Simulation summary

Compound	Symmetry	Functional	Calculated band gap [eV]
TiW3N4	P-6m2	HSEsol	0.00